DFT results

We ran r2SCAN+D3(BJ) on Ta3Re3S11Cl in P1 (middle pair) and found that its density of states within about 0.4 eV of the Fermi level is 0.239 states/eV per atom.
We ran PBEsol on the (0 1 0) surface plane of Cu2NiO3 in Pmmn (9.3 Å film) (remark: not the ground state) and found that its surface energy is 1.02 J/m².
When SrPdCuAsSb in P4/nmm is calculated with r2SCAN, the density of states within about 0.2 eV of the Fermi level is 0.406 states/eV per atom.
We ran rVV10 on Mg2NiBr6 in C2/m (remark: without LO-TO splitting) and found that its top optical phonon is 284 cm⁻¹.
We ran HSE06 on Ir incorporated on the Al sublattice (IrAl) in purple plague (gold dialuminide) (1 in 16) and found that its density of states within about 0.4 eV of the Fermi level is 0.305 states/eV per atom.
We ran r2SCAN+rVV10 on I incorporated on the Se sublattice (ISe) (site 3 of 3) in W3MoSe3Te5 in Cm (1 in 6) and found that its lattice constant a is 28.88 Å, its lattice constant b is 3.454 Å, its lattice constant c is 6.019 Å, its mean distance from the doped site to its 3 nearest neighbours is 2.807 Å and its change in volume per atom is 1.966 %.
When the (1 0 1) surface plane of tungsten digermanide (WGe2) in I4/mmm (6.1 Å film) is calculated with HSE06, the theoretical band gap is 0.00 eV.
We ran HSE06 on CaAgAuGeS2Se2 in C2 and found that its lattice constant a is 10.43 Å, its lattice constant b is 7.197 Å, its lattice constant c is 6.660 Å, its density is 5.156 g/cm³, its mean distance to the nearest neighbour is 2.391 Å and its mean distance from Au to its 2 nearest neighbours is 2.318 Å.
When P substituting for N (next to 2 In, 2 Sc and 2 Y) in YSc4In3N8 in C2/m (1 in 16) is calculated with LDA, the theoretical widest gap near the Fermi level is 0.378 eV and the theoretical gap between filled and empty levels is 0.378 eV.
We ran r2SCAN on O substituting for N (site 2 of 4) in MgAl6HfN8 in C2/m (1 in 16) (remark: doubtful) and found that its substitution energy is -1.80 eV.
When TaHf2S4TeSe in Cm is calculated with rVV10, the density of states within about 0.4 eV of the Fermi level is 0.510 states/eV per atom and the energy of mixing from TaHf2S4Se2 and TaHf2S4Te2 in the Cm structure is 0.134 meV/atom.
We ran HSE06 on the (1 0 0) surface plane of BaSrCdPBi in Cmc21 (4.6 Å film) and found that its surface energy is 0.61 J/m².